Simulation summary

an isolated slab with 12 metal-atom layers built from bulk ferroelectric Pca21 ZrO2 in the (101) orientation (c as polar axis, positive polar surface functionalized with OH⁻ and negative one with H⁺, areal density 1 per 37 Å² each) was studied in r2SCAN+rVV10 (remark: not checked against measurements), where its surface stress σs parallel to the 5.06 Å side of the cell (+ tensile, − compressive) equals 0.66 N/m, its in-plane surface stress normal to the 5.06 Å lattice vector (positive = tensile) equals 5.17 N/m and its magnitude of the surface stress fxy (x along the 5.06 Å cell edge) equals 1.34 N/m.